Computed values

RPBE//r2SCAN+rVV10 gives the reaction NH3 → NH2* + H* (dissociative adsorption) on bare Nb(110) (1.23 nm² cell) (remark: not checked against measurements) a precursor-state adsorption energy before reaction (negative = bound) of -0.60 eV and an overall reaction energy, from the separated reactants to the product of -1.57 eV.
HSE06 on r2SCAN geometries gives an O atom (bonded to 2 Ga and 1 Zn at 1.81 to 2.03 Å) in amorphous Ga-Zn oxide (Ga:Zn = 1:1) (defect-free, quenched sample 5) (remark: such values missed their lab check; a learned potential made the glass) a ¹⁷O NMR quadrupolar coupling parameter C_Q of 5.40 MHz.
HSE06 hybrid DFT predicts that Tc_Si in beta-silicon nitride in No. 176 (total spin moment of 3 μB in the -4 charge state and 2 μB in the -5 charge state) (remark: one charge is never the lowest (negative U); an unsure charge correction) has a transition level (4−/5−) above E_v of 4.61 eV and a transition level (4−/5−) below E_c of 1.16 eV.
HSE06 on r2SCAN geometries gives an extra Sn atom in hydrogenated amorphous silicon carbonitride (SiCN:H) with 21% H (charge +2, Fermi level at mid-gap, mean over cells' lowest sites) (remark: not checked against measurements; the glass is a bond-switching model; the guest binds to a flaw of the glass in some cells; the glass settled further in some cells) an incorporation energy relative to an isolated Sn atom of -1.23 eV.